Simulation summary

compound & case & method & remark & result \\
\hline
ClF$_{3}$ adsorbed on fluorinated bixbyite In$_{2}$O$_{3}$(111) with 3.4 bridging F per nm² & molecularly adsorbed at 0.56 per nm² & r²SCAN+rVV10 & partly dissociated, with a bond stretched by over 18%; at best metastable, as a reacted form is lower in r2SCAN+rVV10 & adsorbate charge state from Bader charge analysis (net charge, electron gain negative) -0.33 e; adsorption-induced vacuum level shift 0.37 eV \\
HCOO adsorbed on Rh(100) & - & rev-vdW-DF2 & - & sum of net atomic Bader charges over the adsorbate -0.53 e; ΔΦ$_{ads}$ at an area of 1.16 nm² per adsorbate -0.25 eV; highest adsorbate normal-mode frequency (harmonic approximation) 2946 1/cm \\
Ni(CH3C(CH2)CH3)Cl adsorbed on Al-terminated NiAl(100) & - & rev-vdW-DF2 & a bond is so stretched that an adsorbate may be little more than its pieces & sum of net atomic Bader charges over the adsorbate -3.13 e; ΔΦ$_{ads}$ at an area of 1.0 nm² per adsorbate 0.08 eV; highest adsorbate normal-mode frequency (harmonic approximation) 2963 1/cm \\
Ti(CH3) adsorbed on Si/Ti-terminated C54-TiSi2(131) (axes a < b < c) & - & rev-vdW-DF2 & - & sum of net atomic Bader charges over the adsorbate 0.50 e; ΔΦ$_{ads}$ at an area of 1.11 nm² per adsorbate -0.42 eV; highest adsorbate normal-mode frequency (harmonic approximation) 2909 1/cm \\
atomic H adsorbed on Si-terminated MnP-type RhSi(011) (axes b < a < c) precovered with 4.4 CH2CHCH2 per nm² & slab cell with a surface area of 1.58 nm² & rev-vdW-DF2 & - & sum of net atomic Bader charges over the adsorbate -0.10 e; change in surface work function after adsorption -0.01 eV; highest adsorbate normal-mode frequency (harmonic approximation) 1917 1/cm \\
SiH$_{3}$(ads) on Mo$_{3}$Si(110) (Si-term., 7.4 CH$_{3}$/nm² preadsorbed) & slab cell with a surface area of 1.35 nm² & rev-vdW-DF2 & the layer rearranges into a lower form than its reference & sum of net atomic Bader charges over the adsorbate -0.34 e; change in surface work function after adsorption -0.09 eV; highest adsorbate normal-mode frequency (harmonic approximation) 2182 1/cm \\
MoOCl$_{4}$ on Al/Mo(110) at an Al precoverage of 14.3 atoms/nm² & slab cell with a surface area of 1.12 nm² & rev-vdW-DF2 & it may split as it lands & sum of net atomic Bader charges over the adsorbate -3.05 e; change in surface work function after adsorption 0.68 eV; highest adsorbate normal-mode frequency (harmonic approximation) 502 1/cm \\
RuCp2 adsorbed on AlN(10-10), with one OH on each top Al and one H on each top N & molecularly adsorbed at 1.08 per nm² & r²SCAN+rVV10 & the surface is metastable, as it has a lower form & adsorbate charge state from Bader charge analysis (net charge, electron gain negative) 0.01 e; adsorption-induced vacuum level shift -0.30 eV \\